Within HISS, a regular Si-Si bond with added 2 F near the interface of SiO2 on Si0.5Ge0.5(001) strained to Si (z = 1.6 Å into Si0.5Ge0.5, with z = 0 at interface 1) (remark: one site in one model; shallow levels aren't counted; its depth differs with its charge) is found to have a stable charge from the valence band maximum to the conduction band minimum of Si0.5Ge0.5 of 0.00 e.